{"compound": "antiperovskite Sc3InN", "space_group": "Pm-3m", "method": "hybrid DFT (HSE06)", "density of states within about 0.4 eV of the Fermi energy [states/eV per atom]": 0.390}